crystal & symmetry & system & method & calculated largest energy gap near the Fermi level [eV] & calculated highest occupied to lowest unoccupied eigenvalue gap [eV] \\
\hline
Sr2SiO4 & #70 & substitutional tin on the silicon site, 1 in 6 & vdW-DF-cx & 3.465 & 3.465 \\
CdAlSbSe & R3m & Ga substituting for Al, 6.25% Ga & DFT (r2SCAN) & 0.890 & 0.890 \\